Computed values

With hybrid DFT (HSE06), we obtain for Rh2PtCu3 (space group Amm2) a computed E_g of 0.0 eV.